Calculated properties

Zr4AlC2Sb (P-6m2)
functional: mBEEF
DOS near EF (about ±0.2 eV): 0.356 states/eV per atom

CHfN₃V₃ (Amm2)
functional: HISS
remark: doubtful: the run may have ended in a false, metastable or unconverged electronic or spin state
DOS near EF (about ±0.2 eV): 0.187 states/eV per atom

TiHg (Pmma), on the lattice of TiAu
functional: optB86b-vdW
DOS near EF (about ±0.2 eV): 1.207 states/eV per atom
⟨vF⟩: 2.178 10⁵ m/s

ordered CdS₀.₄Se₀.₄Te₀.₂ (R3m)
functional: PBEsol
DOS near EF (about ±0.2 eV): 0.158 states/eV per atom